Calculated properties

We ran AM05+SOC on CrRh4 in I4/m (-0.5% uniaxial strain along [100]) and found that its near-Fermi-level density of states (DOS, window half-width ≈ 0.2 eV) is 1.127 states/eV per atom, its maximum local spin moment is 1.904 μ_B and its largest magnitude of the atomic orbital moment μL is 0.017 μ_B.